{"formula": "amorphous In-Zn oxide (In:Zn = 5:1)", "case": "O atom (bonded to 2 In and 2 Zn; 2.67 Å from the defect) at an O vacancy (charge +2; the missing O was bonded to 2 In and 2 Zn; nearest metals Zn at 2.3 Å, In at 2.4 Å, In at 2.4 Å, Zn at 2.7 Å and In at 3.8 Å)", "xc": "r2SCAN meta-GGA", "remark": "such values missed their lab check; a learned potential made the glass; the sign means little, as η is near 1", "¹⁷O quadrupole coupling C_Q (eQV_zz/h) [MHz]": 1.39, "η_Q": 0.94}
{"formula": "amorphous oxide with a metal composition of In:Ga:Zn = 2:1:3", "case": "O atom (bonded to 3 In and 1 Ga at 1.89 to 2.43 Å), quenched structure 4, no defects", "xc": "LAK on r2SCAN geometries", "remark": "such values missed their lab check; a learned potential made the glass", "¹⁷O quadrupole coupling C_Q (eQV_zz/h) [MHz]": 3.25}
{"formula": "amorphous ternary oxide containing indium and gallium in a mole ratio of 3 to 1", "case": "O atom (bonded to 2 In and 1 Ga at 1.85 to 2.13 Å) (the lower in coupling of 2 such), quenched structure 6, no defects", "xc": "LAK on r2SCAN geometries", "remark": "such values missed their lab check; a learned potential made the glass", "¹⁷O quadrupole coupling C_Q (eQV_zz/h) [MHz]": 4.57}
{"formula": "amorphous In-Ga oxide (In:Ga = 1:1)", "case": "O atom (bonded to 2 In and 2 Ga; 3.42 Å from the defect) at an O vacancy (charge +2; the missing O was bonded to 3 In and 1 Ga; nearest metals In at 2.0 Å, In at 2.1 Å, Ga at 2.3 Å, In at 2.5 Å and Ga at 3.3 Å)", "xc": "HSE06 on r2SCAN geometries", "remark": "such values missed their lab check; a learned potential made the glass", "¹⁷O quadrupole coupling C_Q (eQV_zz/h) [MHz]": -2.69}
{"formula": "amorphous ternary oxide containing gallium and zinc in a mole ratio of 1 to 1", "case": "O atom (bonded to 3 Ga and 1 Zn; 3.72 Å from the defect) at an O vacancy holding two H (charge +2; as one H on metal and a hydroxyl; the missing O was bonded to 2 Ga and 1 Zn; nearest metals Ga at 1.7 Å, Ga at 1.9 Å, Zn at 2.3 Å, Zn at 2.7 Å and Ga at 3.4 Å)", "xc": "r2SCAN meta-GGA", "remark": "such values missed their lab check; a learned potential made the glass", "¹⁷O quadrupole coupling C_Q (eQV_zz/h) [MHz]": 3.95, "η_Q": 0.41}
{"formula": "amorphous ternary oxide containing gallium and zinc in a mole ratio of 1 to 5", "case": "O atom (bonded to 4 Zn at 1.98 to 2.05 Å), quenched structure 6, no defects", "xc": "LAK on r2SCAN geometries", "remark": "such values missed their lab check; a learned potential made the glass", "¹⁷O quadrupole coupling C_Q (eQV_zz/h) [MHz]": 1.72}
{"formula": "amorphous Ga-Zn oxide (Ga:Zn = 2:1)", "case": "O atom (bonded to 2 Ga and 1 Zn; 3.91 Å from the defect) at interstitial H (charge -1; as a hydroxyl; nearest metals Ga at 2.4 Å, Zn at 2.5 Å, Zn at 2.6 Å, Zn at 2.6 Å and Ga at 2.7 Å)", "xc": "HSE06 on r2SCAN geometries", "remark": "such values missed their lab check; a learned potential made the glass; metals trap two of the electrons; includes a lasting rearrangement of the glass", "¹⁷O quadrupole coupling C_Q (eQV_zz/h) [MHz]": 5.64}
{"formula": "amorphous ternary oxide containing indium and zinc in a mole ratio of 1 to 5", "case": "O atom (bonded to 4 Zn; 2.72 Å from the defect) at interstitial H (charge -1; as a hydroxyl; nearest metals Zn at 2.4 Å, Zn at 2.4 Å, Zn at 2.4 Å, Zn at 2.6 Å and Zn at 2.7 Å)", "xc": "r2SCAN meta-GGA", "remark": "such values missed their lab check; a learned potential made the glass; metals trap two of the electrons, and in HSE06 such forms are almost never as stable as charge +1; includes a lasting rearrangement of the glass", "¹⁷O quadrupole coupling C_Q (eQV_zz/h) [MHz]": -2.13, "η_Q": 0.76}
{"formula": "amorphous-phase Ga2O3", "case": "O atom (bonded to 3 Ga at 1.81 to 1.96 Å), quenched structure 8, no defects", "xc": "LAK on r2SCAN geometries", "remark": "such values missed their lab check; a learned potential made the glass", "¹⁷O quadrupole coupling C_Q (eQV_zz/h) [MHz]": 5.53}
{"formula": "amorphous oxide with a metal composition of In:Ga:Zn = 5:1:3", "case": "O atom (bonded to 3 In and 1 Zn at 2.12 to 2.19 Å), quenched structure 5, no defects", "xc": "LAK on r2SCAN geometries", "remark": "such values missed their lab check; a learned potential made the glass", "¹⁷O quadrupole coupling C_Q (eQV_zz/h) [MHz]": 2.02}
{"formula": "amorphous ternary oxide containing gallium and zinc in a mole ratio of 5 to 1", "case": "O atom (bonded to 3 Ga; 3.18 Å from the defect) at an O vacancy (charge +2; the missing O was bonded to 3 Ga; nearest metals Ga at 1.8 Å, Ga at 2.4 Å, Ga at 2.6 Å, Ga at 2.9 Å and Ga at 3.3 Å)", "xc": "LAK on r2SCAN geometries", "remark": "such values missed their lab check; a learned potential made the glass; includes a lasting rearrangement of the glass", "¹⁷O quadrupole coupling C_Q (eQV_zz/h) [MHz]": 5.42}
{"formula": "amorphous oxide with a metal composition of In:Ga:Zn = 4:1:1", "case": "O atom (bonded to 3 In and 1 Ga; 2.73 Å from the defect) at an O vacancy holding two H (charge 0; as two H on metals; the missing O was bonded to 4 In; nearest metals In at 2.1 Å, In at 2.2 Å, In at 2.3 Å, In at 2.4 Å and Ga at 3.2 Å)", "xc": "r2SCAN meta-GGA", "remark": "such values missed their lab check; a learned potential made the glass; the sign means little, as η is near 1", "¹⁷O quadrupole coupling C_Q (eQV_zz/h) [MHz]": -3.26, "η_Q": 0.93}
{"formula": "InGaZnO4 (amorphous, low density, 4.75 g/cm³)", "case": "O atom (bonded to 1 In, 1 Ga and 1 Zn; to 1 In, 1 Ga and 2 Zn without the defect; 1.49 Å from the defect) at an O vacancy with one H 4.3 Å away (charge +1; as H on metal; the missing O was bonded to 2 In and 1 Ga; the metals nearest to the vacant site are Ga at 1.9 Å, In at 2.4 Å, In at 2.9 Å, Zn at 3.3 Å and Zn at 4.0 Å)", "xc": "r2SCAN meta-GGA", "remark": "such values missed their lab check; a learned potential made the glass", "¹⁷O quadrupole coupling C_Q (eQV_zz/h) [MHz]": 4.80, "η_Q": 0.77}
{"formula": "amorphous oxide with a metal composition of In:Ga:Zn = 1:4:1", "case": "O atom (bonded to 3 Ga; 3.82 Å from the defect) at an O vacancy holding one H (charge -1; as H on metal; the missing O was bonded to 2 Ga and 1 Zn; nearest metals Ga at 1.3 Å, Ga at 1.7 Å, Zn at 2.1 Å, Ga at 3.0 Å and Ga at 3.5 Å)", "xc": "LAK on r2SCAN geometries", "remark": "such values missed their lab check; a learned potential made the glass; metals trap two of the electrons, and in HSE06 such forms are almost never as stable as charge +1", "¹⁷O quadrupole coupling C_Q (eQV_zz/h) [MHz]": 6.16}
{"formula": "amorphous ternary oxide containing indium and zinc in a mole ratio of 1 to 3", "case": "O atom (bonded to 4 Zn; 3.81 Å from the defect) at two interstitial H from a split H2 (charge 0; as one H on metal and a hydroxyl; the metals nearest to either H are Zn at 1.6 Å, Zn at 2.3 Å, Zn at 2.4 Å, Zn at 2.4 Å and Zn at 2.6 Å)", "xc": "HSE06 on r2SCAN geometries", "remark": "such values missed their lab check; a learned potential made the glass", "¹⁷O quadrupole coupling C_Q (eQV_zz/h) [MHz]": 0.88}
{"formula": "amorphous oxide with a metal composition of In:Ga:Zn = 1:2:1", "case": "O atom (bonded to 2 In and 1 Ga; 3.80 Å from the defect) at an O vacancy with one H 3.9 Å away (charge -1; as H on metal; the missing O was bonded to 1 In, 2 Ga and 1 Zn; the metals nearest to the vacant site are Ga at 1.8 Å, In at 2.0 Å, In at 2.2 Å, Zn at 2.5 Å and In at 3.2 Å)", "xc": "r2SCAN meta-GGA", "remark": "such values missed their lab check; a learned potential made the glass; the structure isn't a minimum in HSE06; metals trap two of the electrons, and in HSE06 such forms are almost never as stable as charge +1", "¹⁷O quadrupole coupling C_Q (eQV_zz/h) [MHz]": 4.22, "η_Q": 0.85}
{"formula": "amorphous ternary oxide containing indium and zinc in a mole ratio of 1 to 2", "case": "O atom (bonded to 2 In and 2 Zn; 2.52 Å from the defect) at an O vacancy with one H 2.4 Å away (charge -1; as H on metal; the missing O was bonded to 2 In and 2 Zn; the metals nearest to the vacant site are In at 1.8 Å, Zn at 2.2 Å, In at 2.4 Å, Zn at 2.4 Å and Zn at 3.5 Å)", "xc": "HSE06 on r2SCAN geometries", "remark": "such values missed their lab check; a learned potential made the glass; it may ionize in a larger cell; metals trap two of the electrons, and in HSE06 such forms are almost never as stable as charge +1; the sign means little, as η is near 1", "¹⁷O quadrupole coupling C_Q (eQV_zz/h) [MHz]": 2.58}
{"formula": "amorphous ternary oxide containing gallium and zinc in a mole ratio of 1 to 2", "case": "O atom (bonded to 1 Ga and 3 Zn; 2.88 Å from the defect) at an O vacancy holding one H (charge -1; as H on metal; the missing O was bonded to 1 Ga and 2 Zn; nearest metals Zn at 1.5 Å, Ga at 1.6 Å, Zn at 1.9 Å, Ga at 3.2 Å and Zn at 3.2 Å)", "xc": "r2SCAN meta-GGA", "remark": "such values missed their lab check; a learned potential made the glass; metals trap two of the electrons, and in HSE06 such forms are almost never as stable as charge +1; the sign means little, as η is near 1", "¹⁷O quadrupole coupling C_Q (eQV_zz/h) [MHz]": -2.11, "η_Q": 0.93}
{"formula": "amorphous oxide with a metal composition of In:Ga:Zn = 2:1:2", "case": "O atom (bonded to 2 In and 1 Ga; to 3 In and 1 Ga without the defect; 2.75 Å from the defect) at an O vacancy (charge +2; the missing O was bonded to 2 In, 1 Ga and 1 Zn; nearest metals Ga at 2.1 Å, Zn at 2.4 Å, In at 2.4 Å, In at 2.7 Å and Ga at 3.0 Å)", "xc": "HSE06 on r2SCAN geometries", "remark": "such values missed their lab check; a learned potential made the glass; includes a lasting rearrangement of the glass", "¹⁷O quadrupole coupling C_Q (eQV_zz/h) [MHz]": 3.39}
{"formula": "amorphous In-Ga oxide (In:Ga = 1:5)", "case": "O atom (bonded to 1 In and 2 Ga; to 3 Ga without the defect; 3.99 Å from the defect) at interstitial H (charge -1; as a hydroxyl; nearest metals Ga at 2.6 Å, Ga at 2.6 Å, Ga at 2.7 Å, Ga at 2.8 Å and Ga at 3.0 Å)", "xc": "LAK on r2SCAN geometries", "remark": "such values missed their lab check; a learned potential made the glass; metals trap two of the electrons, and in HSE06 such forms are almost never as stable as charge +1; includes a lasting rearrangement of the glass", "¹⁷O quadrupole coupling C_Q (eQV_zz/h) [MHz]": 2.29}
{"formula": "amorphous ternary oxide containing indium and zinc in a mole ratio of 1 to 1", "case": "O atom (bonded to 1 In and 2 Zn; 1.98 Å from the defect) at interstitial H (charge -1; as a hydroxyl; nearest metals Zn at 2.4 Å, Zn at 2.5 Å, Zn at 2.8 Å, Zn at 2.8 Å and Zn at 2.8 Å)", "xc": "LAK on r2SCAN geometries", "remark": "such values missed their lab check; a learned potential made the glass; it may ionize in a larger cell; metals trap two of the electrons, and in HSE06 such forms are almost never as stable as charge +1", "¹⁷O quadrupole coupling C_Q (eQV_zz/h) [MHz]": 3.98}
{"formula": "amorphous oxide with a metal composition of In:Ga:Zn = 1:1:4", "case": "O atom (bonded to 2 Ga and 2 Zn at 1.84 to 2.25 Å), quenched structure 6, no defects", "xc": "r2SCAN with semicore states", "remark": "such values missed their lab check; a learned potential made the glass", "¹⁷O quadrupole coupling C_Q (eQV_zz/h) [MHz]": -3.86}
{"formula": "amorphous ternary oxide containing indium and zinc in a mole ratio of 2 to 1", "case": "O atom (bonded to 3 In and 1 Zn; 2.79 Å from the defect) at an O vacancy with one H 2.7 Å away (charge -1; as H on metal; the missing O was bonded to 3 In and 1 Zn; the metals nearest to the vacant site are In at 1.5 Å, In at 2.1 Å, Zn at 2.2 Å, In at 2.4 Å and In at 3.7 Å)", "xc": "HSE06 on r2SCAN geometries", "remark": "such values missed their lab check; a learned potential made the glass; it may ionize in a larger cell; metals trap two of the electrons, and in HSE06 such forms are almost never as stable as charge +1", "¹⁷O quadrupole coupling C_Q (eQV_zz/h) [MHz]": -2.29}
{"formula": "amorphous oxide with a metal composition of In:Ga:Zn = 1:3:2", "case": "O atom (bonded to 1 In and 2 Ga at 1.84 to 2.22 Å), quenched structure 8, no defects", "xc": "r2SCAN with semicore states", "remark": "such values missed their lab check; a learned potential made the glass", "¹⁷O quadrupole coupling C_Q (eQV_zz/h) [MHz]": 4.29}